First-principles data

PBEsol ΔSCF on r²SCAN+rVV10 geometries gives a surface Ti atom (bonded to 5 N, and to Cl of the adsorbate; 0.1 Å below the adsorbate-free surface's top heavy atom; one of 3 alike) beside the adsorbed product of the step AlCl3 → AlCl2* + Cl* on pristine TiN (100) facet (coverage 0.86 × 10¹⁴ cm⁻²) (remark: its lab check passed, but had no case like this; the product may have lower forms) a XPS chemical shift of Ti 2p3/2 from the substrate component of 0.13 eV.
r²SCAN ΔSCF on r²SCAN+rVV10 geometries gives a surface Ti atom (bonded to 8 Si, and to Br of the adsorbate; 0.1 Å above the adsorbate-free surface's top heavy atom; one of 2 alike) beside intact adsorbed TiBr4 on TiSi2(001) (Strukturbericht C54, clean surface) (coverage 0.64 × 10¹⁴ cm⁻²) (remark: its lab check passed, but had no case like this; the thin slab distorts; the surface is metastable, as it has a lower form; partly dissociated, with a bond stretched by over 18%) a XPS chemical shift of Ti 2p3/2 from the substrate component of 0.72 eV, an initial-state contribution to the Ti 2p3/2 core-level shift relative to the substrate peak of 1.04 eV and a relaxation contribution to the Ti 2p3/2 chemical shift with respect to the substrate peak of -0.32 eV.